| formula | space group | case | method | remark | result |
|---|---|---|---|---|---|
| bare (-111) surface of monoclinic HfO2 | - | C atom (in C9H17N2Zr; bonded to 3 H and N; 1.6 Å above the adsorbate-free surface's top heavy atom) of the adsorbed product of the step ZrCp(NMe2)3 → Zr(C5H5)(NMe2)2* + NMe2*, surface coverage 0.76 nm⁻² | r2SCAN on r2SCAN+rVV10 geometries | the product may have lower forms | Bader charge of C (ground state) 0.23 e; Bader charge of C (with the core hole, counting its charge) -0.84 e; adsorbate's gain of Bader electrons with the core hole (which overstates the charge transfer) 0.19 |
| hydroxylated (0001) surface of α-Al2O3 with a bridging OH density of 15.3 nm⁻² | - | C atom (in a molecule with no bond to the surface; bonded to 3 H and C) of intact adsorbed EtCOOH, surface coverage 0.73 nm⁻² | r2SCAN on r2SCAN+rVV10 geometries | - | Bader charge of C (ground state) 0.01 e; Bader charge of C (with the core hole, counting its charge) -1.11 e; adsorbate's gain of Bader electrons with the core hole (which overstates the charge transfer) 0.05 |
| hydroxylated (0001) surface of hexagonal La2O3 with 10.0 OH groups per nm² | - | C atom (in C2H3O2; bonded to 3 H and C) of the adsorbed product of the step OH* + AcOH → OAc* + H2O, surface coverage 0.83 nm⁻² | r2SCAN on r2SCAN+rVV10 geometries | one of several forms of this termination; the surface is metastable, as it has a lower form; the product may have lower forms; a little less sure, as it converged slowly | Bader charge of C (with the core hole, counting its charge) -1.10 e; adsorbate's gain of Bader electrons with the core hole (which overstates the charge transfer) 0.11 |
| hydroxylated α-cristobalite SiO2(101) (single silanols, 4.9 OH/nm²) | - | C atom (in C4H9O2Sb; bonded to 3 H and C; one of 2 alike) of the adsorbed product of the step O-Sb(OEt)2* + H → O-Sb(OEt)(OCHMe)* + H2 (earlier: Sb(OEt)3 binds at O-H and loses OEt as EtOH), surface coverage 0.61 nm⁻² | r2SCAN on r2SCAN+rVV10 geometries | the product may have lower forms | Bader charge of C (ground state) 0.02 e; range of the initial-state C 1s shifts over the like atoms (highest less lowest) 0.16 eV |
| Si(100)-(2×1) slab with one NH2 at the same end of every dimer in a row and one H at the opposite end | - | C atom (bonded to 3 H and C; one of 2 alike) of intact adsorbed AlMe2(OiPr), surface coverage 0.85 nm⁻² | r2SCAN on r2SCAN+rVV10 geometries | - | Bader charge of C (ground state) -0.03 e; Bader charge of C (with the core hole, counting its charge) -1.11 e; adsorbate's gain of Bader electrons with the core hole (which overstates the charge transfer) 0.07 |
| 4H-SiC | P6_3mc, No. 186 | Sc–F defect pair (Sc_{Si}–F_{C}), 4H polytype, +2 charge state, C site with 4 Si neighbors at 1.88–1.90 Å and Si site with 4 C neighbors at 1.88–1.89 Å | r2SCAN | - | Bader charge of C (mean over 2 atoms 3.1 Å from the defect's centre) -2.73 e; Bader charge of C (mean over 2 atoms 3.2 Å from the defect's centre) -2.72 e; Bader charge of Si (one atom 3.3 Å from the defect's centre) 2.75 e; Bader charge of Si (one atom 3.4 Å from the defect's centre) 2.75 e; Bader charge of C (one atom 3.5 Å from the defect's centre) -2.73 e; Bader charge of C (one atom 3.6 Å from the defect's centre) -2.72 e |
| TaN | P-62m | interstitial C, most stable site, C takes a site of N and pushes that atom out, C next to 5 Ta, host N displaced off the lattice sites | r2SCAN | - | Bader charge of C -1.76 e; Bader volume of C 10.8 Å³ |
| buckled-dimer Si0.5Ge0.5(100)p(2×2) surface without adsorbates | - | C atom (in CH3; bonded to 3 H, and to Si of the surface) of reacted AlMe2Cl (split into CH3AlCl (on Ge and Si) and CH3 (on Si)), surface coverage 0.82 nm⁻² | r2SCAN on r2SCAN+rVV10 geometries | one random arrangement of the alloy; other products may be lower | Bader charge of C (ground state) -0.75 e; Bader charge of C (with the core hole, counting its charge) -1.37 e; adsorbate's gain of Bader electrons with the core hole (which overstates the charge transfer) 0.24 |
| clean (0001) surface of β-Si3N4 | - | C atom (bonded to 2 H and 2 C; C-C 1.49 to 1.53 Å) of intact adsorbed Ru(EtCp)2, surface coverage 0.67 nm⁻² | r2SCAN on r2SCAN+rVV10 geometries | the surface is metastable, as it has a lower form; partly dissociated, with a bond stretched by over 18% | Bader charge of C (ground state) 0.05 e; Bader charge of C (with the core hole, counting its charge) -1.11 e; adsorbate's gain of Bader electrons with the core hole (which overstates the charge transfer) 0.22 |
| hydroxylated monoclinic ZrO2(-111) surface (4.5 bridging OH/nm²) | - | C atom (bonded to 3 H and C) of intact adsorbed Pt(MeCp)Me3, surface coverage 0.75 nm⁻² | r2SCAN on r2SCAN+rVV10 geometries | - | Bader charge of C (ground state) -0.03 e; Bader charge of C (with the core hole, counting its charge) -1.13 e; adsorbate's gain of Bader electrons with the core hole (which overstates the charge transfer) 0.07 |
| Pt(111)-(2×2) with 0.25 ML of O in fcc sites | - | C atom (in C9H15Pt; bonded to 3 C and Pt) of the adsorbed product of the step Pt(MeCp)Me3 → C9H15Pt* + H* (Pt(MeCp)Me3 dissociates at a C-H bond of the ring's methyl), surface coverage 0.94 nm⁻² | r2SCAN on r2SCAN+rVV10 geometries | the program warned about the relaxation's electronic state; the product may have lower forms | Bader charge of C (ground state) -0.13 e; Bader charge of C (with the core hole, counting its charge) -1.19 e; adsorbate's gain of Bader electrons with the core hole (which overstates the charge transfer) 0.77 |
| O-terminated TiN(111) (1 ML of O on the sites of the next N layer, with H on one third of the O atoms) | - | C atom (in C2H5Zn; bonded to 3 H and C) of the adsorbed product of the step O-H* + ZnEt2 → O-ZnEt* + C2H6, surface coverage 1.08 nm⁻² | r2SCAN on r2SCAN+rVV10 geometries | an idealized termination; the product may have lower forms; the hole is probably overscreened in this small cell | Bader charge of C (with the core hole, counting its charge) -1.11 e; adsorbate's gain of Bader electrons with the core hole (which overstates the charge transfer) 0.39 |
| H-covered Ru(0001) (θ = 1 ML, fcc sites) | - | C atom (in a molecule with no bond to the surface; bonded to 3 H and Si; one of 3 alike) of intact adsorbed SiMe3(NEt2), surface coverage 0.99 nm⁻² | r2SCAN on r2SCAN+rVV10 geometries | at best metastable, as a reacted form is lower; the hole is probably overscreened in this small cell; a charge-transfer final state, so the main line may lie higher | Bader charge of C (with the core hole, counting its charge) -1.42 e; adsorbate's gain of Bader electrons with the core hole (which overstates the charge transfer) 0.47 |
| clean NiSi(010) surface (indexed in Pnma with b as the shortest axis) | - | C atom (bonded to H and 2 C; one of 2 alike) of intact adsorbed CoCp2, surface coverage 0.89 nm⁻² | r2SCAN on r2SCAN+rVV10 geometries | the thin slab distorts; the surface is metastable, as it has a lower form; partly dissociated, with a bond stretched by over 18%; a bond of the surface opens | Bader charge of C (ground state) -0.04 e; Bader charge of C (with the core hole, counting its charge) -1.25 e; adsorbate's gain of Bader electrons with the core hole (which overstates the charge transfer) 0.71; range of the initial-state C 1s shifts over the like atoms (highest less lowest) 0.26 eV |
| bare Mo(110) | - | C atom (bonded to 3 H and O; one of 3 alike) of intact adsorbed Si(nPr)(OMe)3, coverage 0.65 per nm² | r2SCAN on r2SCAN+rVV10 geometries | at best metastable, as a reacted form is lower | Bader charge of C (ground state) 0.38 e; Bader charge of C (with the core hole, counting its charge) -0.68 e; adsorbate's gain of Bader electrons with the core hole (which overstates the charge transfer) 0.54; range of the initial-state C 1s shifts over the like atoms (highest less lowest) 0.05 eV |
| hydroxylated wurtzite ZnO(10-10), with 3.0 terminal OH, 3.0 bridging OH and 3.0 H2O per nm² | - | C atom (in C2H6Ga; bonded to 3 H and Ga; one of 2 alike) of the adsorbed product of the step O-H* + GaMe3 → O-GaMe2* + CH4, coverage 0.75 per nm² | r2SCAN on r2SCAN+rVV10 geometries | the product may have lower forms | Bader charge of C (ground state) -0.43 e; Bader charge of C (with the core hole, counting its charge) -1.19 e; adsorbate's gain of Bader electrons with the core hole (which overstates the charge transfer) 0.13 |
| GaN(0001), with OH on three in four of the top Ga atoms and H2O on the rest | - | C atom (in C5H16NSi, which has no bond to the surface; bonded to 3 H and Si; C-Si 1.85 Å; one of 2 alike) of reacted SiMe3(NMe2) (turned into C5H16NSi (with H from the slab, with no bond to the surface)), coverage 0.95 per nm² | r2SCAN on r2SCAN+rVV10 geometries | the slab has an unscreened polarization field; the surface is metastable, as it has a lower form; other products may be lower | Bader charge of C (ground state) -0.82 e; Bader charge of C (with the core hole, counting its charge) -1.45 e; adsorbate's gain of Bader electrons with the core hole (which overstates the charge transfer) 0.07; range of the initial-state C 1s shifts over the like atoms (highest less lowest) 0.06 eV |
| Ir(111), with a quarter layer of O in fcc hollows (2×2) | - | C atom (bonded to 3 H and C; one of 3 alike) of intact adsorbed tBuOH, coverage 0.98 per nm² | r2SCAN on r2SCAN+rVV10 geometries | - | Bader charge of C (ground state) 0.01 e; range of the initial-state C 1s shifts over the like atoms (highest less lowest) 0.25 eV |
| uncovered (0001) face of cobalt | - | C atom (bonded to H, 2 C and Ru; C-C 1.42 Å, C-Ru 2.20 Å; one of 6 alike) of intact adsorbed (benzene)(1,3-cyclohexadiene)ruthenium, surface coverage 1.19 nm⁻² | r2SCAN on r2SCAN+rVV10 geometries | partly dissociated, with a bond stretched by over 18%; a charge-transfer final state, so the main line may lie higher | Bader charge of C (with the core hole, counting its charge) -1.25 e; adsorbate's gain of Bader electrons with the core hole (which overstates the charge transfer) 0.88 |
| bare Ta(110) | - | C atom (bonded to H, N and C, and to Ta of the surface; C-N 1.45 Å, C-C 1.50 Å, C-surface Ta 2.35 Å) of intact adsorbed pyridine, coverage 0.81 per nm² | r2SCAN on r2SCAN+rVV10 geometries | - | Bader charge of C (ground state) -0.04 e; Bader charge of C (with the core hole, counting its charge) -0.86 e; adsorbate's gain of Bader electrons with the core hole (which overstates the charge transfer) 0.77 |